Computed values

formula  symmetry  system  theory  atomic volume [Å³/atom]
Mg2CdZnO4  P-4m2  -1% uniaxial strain along [001]  optPBE-vdW  13.3
rhombohedral Ga2In2AsSb3  R3m  -  LDA  29.4